{"formula": "AlN", "case": "(11-20) surface plane, 6.3 Å slab", "xc": "vdW-DF-C09", "ionization energy [eV]": 5.94, "observed": "AlN (P63mc): ionisation energy 9.5 eV (air-exposed epitaxial film, unchanged after sputter and anneal, synchrotron ARUPS)"}